Computed values

Formula; Functional; Remark; Reaction energy (each species adsorbed separately) [eV]
CH2CH* → C2H2* + H* on Al/Rh-terminated RhAl(110); r2SCAN+rVV10//rev-vdW-DF2; not checked against measurements; -0.52